r2SCAN run on asymmetric coincidence-site-lattice GB in bcc Mo, Σ = 75, 52.2°, (3 -4 0)/(2 -11 10), with N interstitial, number 1 of 147 candidate sites, most stable first, ranked by a machine-learned force field, solute areal density 0.67 nm⁻² finished: shortest N-Mo distance = 2.09 Å, Bader charge of the N solute = -1.55 e, Voronoi volume of the N solute = 9.9 Å³